DFT results

At the r2SCAN level, S at the Σ13 (510)[001] STGB in fcc Cu (solute on the most highly compressed Cu site, 0.98 nm² of boundary per solute atom) (remark: this method missed its lab check) shows a segregation energy relative to a substitutional site in bulk Cu (negative = favorable segregation) of -0.65 eV.

According to RPBE, In at the coincidence interface of Cu(111) with Ta-terminated WC-type TaN(0001) (one solute atom per 0.66 nm², matched at 4:3 surface cells, rotated by 30°, TaN strained by -0.6% and -0.6%) (remark: not checked against measurements; an idealized interface, with no sites tried inside the TaN) has an energy change on moving the solute from a substitutional site in bulk Cu to the most stable segregation site of -0.17 eV.

At the r2SCAN level, Co at the Cu(111)/Ti(0001) coincidence interface (1 solute per 0.66 nm², 4:3 surface unit cell match, twist angle 30°, Ti strain -0.6% and -0.6%) (remark: not checked against measurements; an idealized interface, with no sites tried inside the Ti) shows an energy change on moving the solute from a substitutional site in bulk Cu to the most stable segregation site of -0.28 eV.

At the r2SCAN level, interfacial Ru in the Cu(111)/N-TiN(111) coincidence interface (N-terminated TiN) (solute in place of Cu, 0.4 Å away from the interface plane, areal density one solute per 0.66 nm², 4:3 cell matching, rotation angle 30°, TiN in-plane strains of -2.4% and -2.4%) (remark: not checked against measurements; an idealized interface, with no sites tried inside the TiN; the two sides sheared, so it depends on the coverage) shows a segregation energy relative to a substitutional site in bulk Cu (negative = favorable segregation) of -0.08 eV.

At the RPBE level, Ti at the Cu(111)/Ru(0001) coincidence interface (1 solute per 0.72 nm², 13:12 surface unit cell match, twist angle 16.1°, Ru strain -2.7% and -2.7%) (remark: not checked against measurements; an idealized interface, with no sites tried inside the Ru) shows an energy change on moving the solute from a substitutional site in bulk Cu to the most stable segregation site of -0.95 eV.

According to r2SCAN, interfacial F in the Cu(111)/SiO₂(0001) coincidence interface (crystalline SiO₂, α-quartz structure, O-terminated) (minimum-energy interstitial site, 1 solute atom/0.66 nm², supercell matching 4:1 surface cells, rotation θ = 0°, ε(SiO₂) = 2.8%, 2.8%) (remark: not checked against measurements; an idealized interface, with no sites tried inside the SiO2) has a segregation energy relative to a substitutional site in bulk Cu (negative = favorable segregation) of -2.06 eV.

At the r2SCAN level, F at the Cu(111)/β-Si₃N₄(0001) coincidence interface (one solute atom per 0.50 nm², with Si₃N₄ strained -0.3% and -0.3% to fit a 9:1 surface-cell match at 0° rotation) (remark: not checked against measurements; an idealized interface, with no sites tried inside the Si3N4) shows an energy change on moving the solute from a substitutional site in bulk Cu to the most stable segregation site of -2.69 eV.

According to r2SCAN, S at the Cu(111)/C-terminated 3C-SiC(1̄1̄1̄) coincidence interface (solute occupying the most compressed Cu site, one per 0.72 nm², surface cells matched 13:9, rotated by 13.9°, SiC strained -1.4% and -1.4%) (remark: not checked against measurements; an idealized interface, with no sites tried inside the SiC) has a segregation energy relative to a substitutional site in bulk Cu (negative = favorable segregation) of -1.04 eV.